First-principles data

wurtzite InN in P63mc, vacancy on N's site, charge +1
functional: r2SCAN
remark: a lower structure may have been missed; this charge state may not be the stable one
vacancy–In distance (3 nearest In atoms): 2.14 Å
distance from the vacancy site to the 4th closest In atom: 2.19 Å